- gas-phase reaction Cu(OH) → Cu + OH: a collision-limit estimate on PBE0-D3(BJ) (remark: not checked against measurements) upper limit of log10 k∞ (k∞ in s⁻¹) at 200 °C -16.5, upper limit of log10 k∞ (k∞ in s⁻¹) at 300 °C -10.9, upper limit of log10 k∞ (k∞ in s⁻¹) at 400 °C -7.0
- α-Al2O3 (R-3c), substitutional Rh impurity at the Al site, uncharged defects at 1E20/cm3, mean over crystal directions: r2SCAN + T-matrix and Boltzmann transport (remark: this method missed its lab check) lattice thermal conductivity κL at 300 K in the mass-only approximation for defect scattering 31.2 W m-1 K-1, κL (300 K, defect IFC perturbation only) 36.9 W m-1 K-1
- monoclinic HfO2 (P21/c), F on O's site next to Si on Hf's site, in its lowest form at each charge: HSE06 hybrid DFT (remark: not checked against measurements) ΔE^f (q = -1, EF = Ev, hydrostatic, ΔV/V0 = -1.5%) 175 meV, ΔE^f (q = -1, EF = Ev, hydrostatic, ΔV/V0 = +1.5%) -159 meV, change in defect formation energy at -2% biaxial strain in the (001) plane for charge state -1, with the Fermi level at the VBM 124 meV, change in defect formation energy at +2% biaxial strain in the (001) plane for charge state -1, with the Fermi level at the VBM -273 meV, formation energy change ΔE_form at the VBM for defect charge -1 (uniaxial stress ∥ [100], -1% strain) 106 meV, formation energy change ΔE_form at the VBM for defect charge -1 (uniaxial stress ∥ [100], +1% strain) -113 meV
- bcc W(110)/bcc Mo(110) (4 ML)/bcc W(110) trilayer, stacking listed from the bottom, up to 0.4% strain, close-packed rows aligned: r2SCAN + Landauer transport (remark: this method missed its lab check on sharp joins of pure metals; an idealized interface) AR 0.178 fΩ m², 1 − T̄ (T̄ = mean electron transmission probability) 12.6 %, areal Landauer conductance 0.7057 ×10¹⁵ S/m²
- H-terminated Si(111) with one H per top-layer Si atom, etch step (*Si)SiH2F → *SiH + SiHF(g) (SiHF leaving), 1.15 nm² surface cell: rev-vdW-DF2//r2SCAN+rVV10 (remark: r2SCAN+rVV10 missed its lab check on desorption) reaction energy to the separated products 2.25 eV
- scission of surface-bound CH3NH2 into surface-bound CH3 and NH2 on Mo(321): harmonic transition-state theory on r2SCAN+rVV10//rev-vdW-DF2 (remark: the same calculation in rev-vdW-DF2 missed its lab check on barriers) log10 of the forward rate constant in s⁻¹ at 200 °C 2.4, log10 of the forward rate constant in s⁻¹ at 300 °C 4.3, log10 of the forward rate constant in s⁻¹ at 400 °C 5.7, log10(k_rev/s⁻¹) at 300 °C, per site at unit coverages -14.2, log10 of the reactive uptake coefficient per gas-surface collision at T = 300 °C -0.1
- cubic BN, substitutional Ga impurity at the B site, charge state 0, 1×10²⁰ defects per cm³: HSE06 (partly with r2SCAN force constants) + T-matrix and Boltzmann transport (remark: the same calculation in r2SCAN missed its lab check) relative reduction in κph (300 K) 59 %, excess thermal resistivity at 300 K 1.6 m K/kW
- Ca-Hf co-doped wurtzite AlN with 8.33% Ca and 8.33% Hf on the cation sites, 0 GPa, Al40Ca4Hf4N48 quasirandom supercell, single configuration: HSE06 hybrid DFT longitudinal acoustic velocity along c (open circuit) 8.86 km/s
- OH-terminated amorphous SiO2 (4.1 OH nm⁻²), reaction [CH3O3S]* + Ru(tmm)(CO)3 → [CH3O3S]Ru(tmm)(CO)2* + CO (Ru(tmm)(CO)3 = tricarbonyl(trimethylenemethane)ruthenium) at a full inhibitor layer of methanesulfonic acid (bound by MeSO3H + OH* → CH3SO3* + H2O; 3.4 per nm²), 1.45 nm² supercell: r2SCAN+rVV10 (remark: not checked against measurements; one patch of a glass that a learned potential made; the slab has a lower form) reaction energy to the adsorbed products, relative to the separated reactants 1.34 eV, energy of the separated products relative to the separated reactants 1.49 eV
- clean W(110) surface, F atom (in F3Si; bonded to Si, and to W of the surface; one of 2 alike) of reacted SiF4 (split into F3Si (on W) and F (on W)), surface concentration Γ = 0.88 nm⁻²: RPBE ΔSCF on r2SCAN+rVV10 geometries (remark: its lab check passed, but had no case like this; other products may be lower) F 1s core-level binding energy (CLBE, Fermi-level reference, aligned to one measured peak) 685.71 eV
- a-InGaZnO4 obtained at a quenching rate of 270 K ps⁻¹, O atom (bonded to 1 In and 2 Zn at 1.91 to 2.07 Å), defect-free, melt-quenched sample 4: HSE06 on r2SCAN geometries (remark: such values missed their lab check; a learned potential made the glass) nuclear quadrupole coupling constant C_Q of ¹⁷O 4.76 MHz
- bare m-ZrO2(-111) surface, Cl atom (bonded to Hf) of intact adsorbed HfCl4, surface concentration Γ = 0.75 nm⁻²: PBEsol ΔSCF on r2SCAN+rVV10 geometries (remark: its lab check passed, but had no case like this; partly dissociated, with a bond stretched by over 18%) chlorine 2p3/2 ionisation energy referred to the adsorbate-free surface's vacuum level after calibration against a single measured line 203.65 eV
- gaseous Mn(MeCp)(CO)2, name: dicarbonyl(methylcyclopentadienyl)manganese: r2SCAN-D4//ωB97X-D3(BJ) (remark: a ground state's spin is unsure) electronic energy difference (singlet minus triplet) 0.14 eV
- bare Co(0001), ordered monolayer of the sulfonic acid C8H18O3S (R-SO3H → RSO3* + ½ H2, R = octyl), 4.76 molecules per nm², 1 per cell: rev-vdW-DF2 (remark: not checked against measurements; uncertain by about 0.2 μB) adsorption-induced change in the spin magnetic moment of the ferromagnetic slab 0.1 μB per molecule
- bond scission of adsorbed CH3C(CH)CHC(CH3)CH2O that gives CH3C(C)CHC(CH3)CH2O* and H* on ruthenium (10-11): harmonic transition-state theory on RPBE//rev-vdW-DF2 log10 of the forward rate constant in s⁻¹ at 200 °C 9.4, log10 of the forward rate constant in s⁻¹ at 300 °C 10.0, log10 of the forward rate constant in s⁻¹ at 400 °C 10.5, log10(k_rev/s⁻¹) at 300 °C, per site at unit coverages 5.4
- polar Pca2₁ orthorhombic Hf0.5Zr0.5O2, lattice-matched to the polar phase's (111) plane under +3% biaxial strain, own minimum-energy orientation, cation disorder from a single Hf16Zr16O64 SQS: HSE06 on r2SCAN+rVV10 geometries (remark: not checked against measurements) calculated VBM–CBM gap 5.65 eV